First-principles data

Lu1 Ni2 Sb2 Y1 (P-4m2, tetragonal) (periodic 1/1 multilayer) was studied in r²SCAN, where its mass density equals 8.384 g/cm^3, its average nearest-neighbor distance equals 2.713 angstrom, its length of lattice vector a equals 4.440 angstrom, its unit cell dimension c equals 6.278 angstrom, its average nearest-neighbor distance around Y (CN = 4) equals 2.736 angstrom and its average nearest-neighbor distance around Lu (CN = 4) equals 2.702 angstrom.

Within PBEsol0, As2 O7 Zn2 (C2/m, monoclinic) is found to have a calculated direct band gap of 5.042 eV.

Cd1 Li1 Na1 O2 (P3m1, trigonal) ((11-20) in-plane biaxial strain of +3%) was studied in GGA-PBEsol (remark: doubtful), where its average high-frequency dielectric constant equals 4.598 and its directionally averaged long-wavelength refractive index equals 2.144.

Ba2SrTiSn2O9 (P-3m1) was studied in r²SCAN, where its ΔEf equals -2.78 eV/atom.

BaIrF6 (R-3m) was studied in GGA-PBEsol (remark: without LO-TO splitting), where its highest phonon wavenumber at q = 0 (without LO–TO splitting) equals 612 cm⁻¹.

Within DFT-LDA, CrNiO3 (R-3) is found to have a calculated bandgap energy of 0.00 eV.

Within r²SCAN, F6 Li1 Tl1 Zr1 (P312, trigonal) ((0001) in-plane biaxial strain of -3%) (remark: without LO-TO splitting) is found to have a highest phonon wavenumber at q = 0 (without LO–TO splitting) of 581 cm⁻¹.

Within DFT-LDA, Cd1 Hg4 Se3 Te2 (Imm2, orthorhombic) ((001) in-plane biaxial strain of +0.8%) is found to have a calculated bandgap energy of 0.00 eV.

Within HSEsol, As1 Ga3 N2 (P3m1, trigonal) is found to have a calculated bandgap energy of 0.00 eV.

Within GGA-PBEsol, Cl2 F2 In1 Na1 (P4/mmm, tetragonal) is found to have an electron effective mass m* of 0.35 m₀.

Within PET-OMat-S (machine-learned potential), Fe2 Ni1 W1 (P4/mmm, tetragonal) (at 2.5 GPa) (remark: without LO-TO splitting) is found to have a highest phonon wavenumber at q = 0 (without LO–TO splitting) of 277 cm⁻¹.

Ba1 Ir1 Ni1 O6 Sr1 (F-43m, cubic) was studied in GGA-PBEsol, where its net spin moment equals 0.49 μB per atom.